* substitutional Nb at the Co site 0.1 Å below the Co/Si-terminated CoSi(100) surface: RPBE on rescaled rev-vdW-DF2 geometries (remark: the same calculation in rev-vdW-DF2 missed its lab check on pure metals) segregation energy E_seg with respect to the same type of site at a depth of 4.3 Å (negative if this site is favoured) -1.37 eV